{"compound": "Te replacing Si at the interface between Si(110) and SiO2, graded interface structure", "system": "areal density 1.59 × 10¹⁴ cm⁻²", "method": "HSE", "remark": "another sort of site lies lower; energies inside the oxide are probably several eV too high; a lone dopant may differ; an idealized interface; this method failed its lab check", "relative energy when substituting for Si in the bulk-like region of Si (main interface site = 0) [eV]": 1.20, "energy on the substitutional site in the first atomic layer of Si relative to the main interface site [eV]": 0.00, "relative energy of the impurity substituting for O at the interface, referenced to the main interface site [eV]": -1.46, "energy at the Si site in bulk SiO2 relative to the main interface site [eV]": 5.77}
{"compound": "P in place of Ge or Si at the interface of Si0.5Ge0.5 on Si(111)", "system": "1.95×10¹⁴ per cm²", "method": "HSE", "remark": "the alloy is an ordered stand-in", "relative energy when substituting for Si in the bulk-like region of Si (main interface site = 0) [eV]": 0.00, "energy for Si-site substitution in the third atomic layer of Si with respect to the main interfacial site [eV]": 0.00, "E(Si site, 2nd atomic layer of Si) − E(main interface site) [eV]": 0.01, "energy at the Ge site in bulk Si0.5Ge0.5 relative to the main interface site [eV]": 0.11}
{"compound": "(0001)-oriented Er3Si5 contact on (111)-oriented silicon, with germanium substituted for silicon at the interface", "system": "areal density 1.3 × 10¹⁴ cm⁻²", "method": "r²SCAN", "remark": "an idealized interface; this method failed its lab check", "relative energy when substituting for Si in the bulk-like region of Si (main interface site = 0) [eV]": 0.14, "energy for Si-site substitution in the sixth atomic plane of Si with respect to the main interfacial site [eV]": 0.14, "energy for Si-site substitution in the third atomic layer of Si with respect to the main interfacial site [eV]": 0.16, "E(Si site, 2nd atomic layer of Si) − E(main interface site) [eV]": 0.15, "energy on the substitutional site in the first atomic layer of Si relative to the main interface site [eV]": 0.00, "E_rel of the interface interstitial vs. the main interface site [eV]": 0.18}
{"compound": "Mg_Ga substitutional defect at the interface between Pt(001) and GaAs(001)", "system": "areal density 1.56 × 10¹⁴ cm⁻²", "method": "HSE", "remark": "an idealized interface; the same calculation in r2SCAN failed its lab check on Si and Ge", "energy at the Ga site in bulk GaAs relative to the main interface site [eV]": 0.74, "energy relative to the main interface site (Ga site, third atomic layer of GaAs) [eV]": 0.00}
{"compound": "B incorporated on Al or Ga sites at the Al0.5Ga0.5As/GaAs(001) heterojunction interface", "system": "areal density 1.56 × 10¹⁴ cm⁻²", "method": "r²SCAN", "energy at the Ga site in bulk Al0.5Ga0.5As relative to the main interface site [eV]": 0.11, "energy at the Al site in bulk Al0.5Ga0.5As relative to the main interface site [eV]": 0.06}
{"compound": "(001)-oriented PdGe contact on (111)-oriented germanium, with selenium substituted for germanium at the interface", "system": "areal density 1.2 × 10¹⁴ cm⁻²", "method": "r²SCAN", "remark": "an idealized interface; this method failed its lab check", "energy at the Ge site in bulk PdGe relative to the main interface site [eV]": 1.36}
{"compound": "Pt-for-Ni substitution at the NiSi2/Si interface, NiSi2(001) ∥ Si(001)", "system": "areal density 1.69 × 10¹⁴ cm⁻²", "method": "r²SCAN", "remark": "an idealized interface; this method failed its lab check", "relative energy when substituting for Si in the bulk-like region of Si (main interface site = 0) [eV]": 1.35, "energy with respect to the main interfacial site when replacing nickel in the first atomic layer of NiSi2 [eV]": 0.00, "energy relative to the main interface site (Ni site, third atomic layer of NiSi2) [eV]": 0.03, "energy at the Ni site in bulk NiSi2 relative to the main interface site [eV]": 0.13, "energy at the Si site in bulk NiSi2 relative to the main interface site [eV]": 0.28}
{"compound": "substitutional Al on the Si site at the Mo(110)/4H-SiC(0001) interface", "system": "areal density 1.22 × 10¹⁴ cm⁻²", "method": "r²SCAN", "remark": "a lone dopant may differ; an idealized interface; this method failed its lab check on Si and Ge", "energy difference between the impurity substituting for Si in the 4H-SiC bulk region and the impurity at the main interface site (bulk minus interface) [eV]": 1.01, "energy of the impurity substituting for Si in the fifth atomic layer of 4H-SiC, relative to the main interface site [eV]": 0.62, "energy relative to the main interface site for a dopant substituting for Si in the 3rd atomic layer of 4H-SiC [eV]": 0.00, "E(Si site, 1st atomic layer of 4H-SiC) − E(main interface site) [eV]": 0.18}
{"compound": "interstitial Cu at the In0.5Al0.5As/InP(001) interface", "system": "areal density 1.43 × 10¹⁴ cm⁻²", "method": "r²SCAN", "ΔE (interstitial in InP interior minus main interface site) [eV]": 0.01, "E_rel of the interface interstitial vs. the main interface site [eV]": 0.00, "ΔE (interstitial in In0.5Al0.5As interior minus main interface site) [eV]": 0.03}
{"compound": "H interstitial at the Au(001)/β-Ga2O3(100) interface", "system": "areal density 2.83 × 10¹⁴ cm⁻²", "method": "r²SCAN", "remark": "a lone dopant may differ; an idealized interface; this method failed its lab check on Si and Ge", "ΔE of the interstitial in bulk beta-Ga2O3 vs. the main interface site [eV]": 1.25, "E_rel of the interface interstitial vs. the main interface site [eV]": 0.00, "E_rel of an interstitial in bulk Au vs. the main interface site [eV]": 0.69}
{"compound": "C49-TiSi2(010)/Si(001):Zr_Ti, interface site", "system": "areal density 1.69 × 10¹⁴ cm⁻²", "method": "r²SCAN", "remark": "the contact is strongly strained; an idealized interface; this method failed its lab check", "E_rel of an interstitial in bulk Si vs. the main interface site [eV]": 4.01, "ΔE(X_Ti, layer 2 of C49-TiSi2), referenced to the main interface site [eV]": 0.00, "substitutional impurity energy on the Ti site in bulk C49-TiSi2, relative to the main interface site [eV]": 0.48}
{"compound": "NiSi2(110)/Si(110) interface with Bi substituted for Si", "system": "areal density 1.59 × 10¹⁴ cm⁻²", "method": "HSE", "remark": "an idealized interface; the same calculation in r2SCAN failed its lab check", "relative energy when substituting for Si in the bulk-like region of Si (main interface site = 0) [eV]": 0.68, "energy for Si-site substitution in the third atomic layer of Si with respect to the main interfacial site [eV]": 0.40, "E(Si site, 2nd atomic layer of Si) − E(main interface site) [eV]": 0.06, "energy on the substitutional site in the first atomic layer of Si relative to the main interface site [eV]": 0.00, "energy at the Si site in bulk NiSi2 relative to the main interface site [eV]": 1.51}
{"compound": "Sc-for-Ni substitution at the NiSi/Si interface, NiSi(001) ∥ Si(001)", "system": "areal density 1.12 × 10¹⁴ cm⁻²", "method": "HSE", "remark": "another sort of site lies lower; a nearly equal site gives another shift; the contact is strongly strained; an idealized interface; the same calculation in r2SCAN failed its lab check", "E_rel of the interface interstitial vs. the main interface site [eV]": -0.07, "relative energy of the impurity substituting for Ni at the interface, referenced to the main interface site [eV]": 0.00, "energy relative to the main interface site (Ni site, third atomic layer of NiSi) [eV]": 0.12, "energy at the Ni site in bulk NiSi relative to the main interface site [eV]": 2.65}
{"compound": "O_As substitutional defect at the interface between Au(001) and GaAs(001)", "system": "areal density 1.56 × 10¹⁴ cm⁻²", "method": "HSE", "remark": "an idealized interface; the same calculation in r2SCAN failed its lab check on Si and Ge", "energy at the As site in bulk GaAs relative to the main interface site [eV]": 1.12, "relative energy for As-site substitution in the fourth GaAs atomic layer (main interface site = 0) [eV]": 0.62, "site energy when replacing arsenic in the second atomic layer of GaAs, with the main interface site taken as zero [eV]": 0.00}
{"compound": "In in place of Si at the interface of MoSi2(001) on Si(110)", "system": "1.59×10¹⁴ per cm²", "method": "r²SCAN", "remark": "the contact is strongly strained; an idealized interface; this method failed its lab check", "relative energy when substituting for Si in the bulk-like region of Si (main interface site = 0) [eV]": 1.43, "ΔE vs. main interface site (Si site, atomic layer 5 of Si) [eV]": 1.31, "E(Si site, 2nd atomic layer of Si) − E(main interface site) [eV]": 0.92, "energy on the substitutional site in the first atomic layer of Si relative to the main interface site [eV]": 0.00, "energy with respect to the main interfacial site when replacing silicon in the first atomic layer of MoSi2 [eV]": 0.62, "energy at the Si site in bulk MoSi2 relative to the main interface site [eV]": 2.08}
{"compound": "substitutional Tl on Ge or Si sites at the Si0.5Ge0.5/Ge(001) interface", "system": "areal density 1.55 × 10¹⁴ cm⁻²", "method": "r²SCAN", "remark": "the alloy is an ordered stand-in", "relative energy when substituting for Ge in the bulk-like region of Ge (main interface site = 0) [eV]": -0.02, "energy for Ge-site substitution in the sixth atomic plane of Ge with respect to the main interfacial site [eV]": -0.01, "energy for Ge-site substitution in the third atomic layer of Ge with respect to the main interfacial site [eV]": 0.00, "E(Ge site, 2nd atomic layer of Ge) − E(main interface site) [eV]": 0.01, "energy on the substitutional site in the first atomic layer of Ge relative to the main interface site [eV]": 0.07, "energy with respect to the main interfacial site when replacing germanium in the first atomic layer of Si0.5Ge0.5 [eV]": 0.12}